{"formula": "BN", "sg": "F-43m", "case": "(110) surface, 19.1 Å slab, cut between atomic planes 1.28 Å apart, with B and N outermost on both sides, reconstructed in a cell of 2.55 × 7.22 Å", "xc": "r²SCAN", "remark": "may be a surface state", "ionisation potential (vacuum level minus highest occupied level) [eV]": 5.88}